First-principles data

amorphous Ga-Zn-O with Ga:Zn = 5:1, H atom (neighbours Ga at 1.62 Å (which has 3 O), Ga at 1.75 Å (4 O); nearest O at 2.46 and 2.52 Å; H at 2.13 Å) at an O vacancy holding two H (charge 0; as two H on metals; the missing O was bonded to 3 Ga; nearest metals Ga at 1.7 Å, Ga at 1.9 Å, Ga at 2.3 Å, Ga at 3.3 Å and Ga at 3.4 Å) | r2SCAN (remark: such values missed their lab check, which had only other elements; a learned potential made the glass) | quadrupole coupling C_Q of ²H: 0.086 MHz | field-gradient asymmetry η: 0.34
amorphous Ga-Zn oxide (Ga:Zn = 1:1), H atom (neighbours Ga at 1.56 Å (which has 3 O), Zn at 2.09 Å (4 O); nearest O at 2.52 and 2.67 Å) at interstitial H (charge -1; as H on metal; nearest metals Ga at 1.6 Å, Zn at 2.1 Å, Ga at 2.9 Å, Zn at 3.0 Å and Zn at 3.3 Å) | HSE06 on r²SCAN geometries (remark: such values missed their lab check, which had only other elements; a learned potential made the glass; usually not the lowest form at this charge) | quadrupole coupling C_Q of ²H: 0.083 MHz | field-gradient asymmetry η: 0.06
amorphous multicomponent oxide with In, Ga and Zn cations in a mole ratio of 2:3:1, H atom (neighbours Ga at 1.61 Å (which has 3 O), In at 2.42 Å (5 O); nearest O at 2.61 and 2.77 Å) at an O vacancy holding one H (charge +1; as H on metal; the missing O was bonded to 2 In, 1 Ga and 1 Zn; nearest metals Ga at 2.1 Å, In at 2.2 Å, Zn at 2.3 Å, In at 2.9 Å and Ga at 3.5 Å) | HSE06 on r²SCAN geometries (remark: such values missed their lab check, which had only other elements; a learned potential made the glass) | quadrupole coupling C_Q of ²H: 0.063 MHz | field-gradient asymmetry η: 0.17
amorphous In-Zn-O with In:Zn = 1:3, H atom (of a hydroxyl; nearest O at 0.968 and 2.61 Å; its O has Zn at 1.99 Å (which has 4 O), In at 2.35 Å (6 O), Zn at 2.42 Å (5 O)) at interstitial H (charge -1; as a hydroxyl; nearest metals Zn at 2.4 Å, Zn at 2.7 Å, Zn at 2.7 Å, In at 2.8 Å and In at 2.9 Å) | LAK on r²SCAN geometries (remark: such values missed their lab check, which had only other elements; a learned potential made the glass; it may ionize in a larger cell; metals trap two of the electrons, and in HSE06 such forms are almost never as stable as charge +1; includes a lasting rearrangement of the glass) | quadrupole coupling C_Q of ²H: 0.301 MHz | field-gradient asymmetry η: 0.03